Computed values

vdW-DF-C09 run on InCdLiSe3 (Cm), (010) surface plane, 4.2 Å thick finished: EA = 3.7 eV
r2SCAN meta-GGA run on NbMo5Ir2 (P-4m2), neutral Nb vacancy, 32-atom cell finished: mean radial shift ⟨Δr⟩ of the defect's first neighbours (negative if inward) = -0.073 Å, maximum host-atom displacement = 0.158 Å
r2SCAN meta-GGA run on FeCo2Ni2 (Cm) finished: magnetic moment per atom = 1.6 Bohr magnetons per atom
revTPSS run on Ti2Mg4SiGeN8 (Pm) finished: volume = 12 A^3/atom
HSE06 hybrid DFT run on Li5HF4 (R-3m), Zn_Li center (site 2 of 3), 1/20 substitution finished: theoretical largest eigenvalue gap in the neighborhood of the Fermi level = 3.076 eV, theoretical highest occupied to lowest unoccupied eigenvalue gap = 1.313 eV, net spin magnetization integrated over the cell = 1 μB, maximum local spin moment = 0.274 μB
PET-OMat-S (machine-learned potential) run on CoTi2Ge2 (P4/mbm) finished: volume = 15 A^3/atom
DFT (PBEsol) run on Rh6Mg5Te (Cmmm) finished: density of states within about 0.4 eV of the Fermi energy = 0.294 states/eV per atom, GH = 80.38 GPa, Hill Young's modulus EH = 202.4 GPa, VRH Poisson's ratio = 0.259, polycrystalline P-wave velocity = 5.537 km s⁻¹, transverse elastic wave velocity in the polycrystal = 3.156 km s⁻¹
HSE06+D3(BJ) run on V4SeS7 (P3m1) (remark: doubtful) finished: theoretical band-gap energy = 0.3 eV